Task: estimate the r²SCAN+rVV10 result for Co₃Hf₂Sc₂ (R3̄m).
Answer: average DOS within approximately ±0.2 eV of the Fermi level 0.363 states/eV per atom

Task: estimate the vdW-DF2 result for a (100)-cut slab of Ag₄Mg₂Sr (thickness: approx. 11 Å, indexing: ordered cell) (remark: doubtful).
Answer: average DOS within approximately ±0.2 eV of the Fermi level 0.418 states/eV per atom

Task: estimate the LDA (VWN) result for Pt4NiGa (Cmmm).
Answer: average DOS within approximately ±0.2 eV of the Fermi level 1.022 states/eV per atom, DOS spin polarization near EF -3.74 % and highest spin magnetic moment among all atomic sites 0.099 μ_B

Task: estimate the DFT-LDA result for AlPdSrBa (R3m).
Answer: average DOS within approximately ±0.2 eV of the Fermi level 0.956 states/eV per atom and average band velocity magnitude at EF 3.193 10⁵ m/s

Q: What does HSE06 hybrid DFT give for Sn₃TiSr(112̄0) (P6₃/mmc) (6.9 Å thin film)?
A: The average DOS within approximately ±0.2 eV of the Fermi level is 0.543 states/eV per atom.

Task: estimate the DFT (PBEsol) result for the (11-20) surface of MgAlB4 (P6/mmm) (6.1 Å film).
Answer: average DOS within approximately ±0.2 eV of the Fermi level 0.287 states/eV per atom

Q: What does r²SCAN+D3(BJ) give for InCuRhZr (F4̄3m)?
A: The average DOS within approximately ±0.2 eV of the Fermi level is 0.664 states/eV per atom and the average band velocity magnitude at EF is 3.788 10⁵ m/s.

Q: What does r2SCAN meta-GGA give for the (100) surface of Ir3CuZn4 (I4/mmm) (8.4 Å film)?
A: The average DOS within approximately ±0.2 eV of the Fermi level is 0.489 states/eV per atom.